DFT results

LAK on r2SCAN geometries run on amorphous In-Zn oxide (In:Zn = 2:1), In atom (bonded to 5 O; 3.86 Å from the defect) at an O vacancy (charge +2; the missing O was bonded to 4 In; nearest metals In at 2.4 Å, In at 2.5 Å, In at 2.5 Å, In at 2.7 Å and Zn at 3.5 Å) (remark: such values missed their lab check, which had only other elements; a learned potential made the glass) finished: ¹¹⁵In NQCC (C_Q) = 398 MHz